crystal & symmetry & case & method & remark & surface energy γ [J/m^2] \\
\hline
gallium monoxide & Immm & (010) surface, d_slab = 6.0 Å & HISS & doubtful: it includes the strain energy of another functional's geometry & 0.59 \\
Ag5SnSe6 & C2/m & (010) surface, d_slab = 5.8 Å & r²SCAN+SOC & doubtful: it includes the strain energy of another functional's geometry & 0.48 \\
monoclinic aluminum niobate & - & (110) surface, d_slab = 7.2 Å & HSE & - & 0.77 \\
Li2BaGeO4 & I-42m & (100) surface, d_slab = 10.8 Å & r²SCAN+D3(BJ)-ATM & doubtful: it includes the strain energy of another functional's geometry & 0.99 \\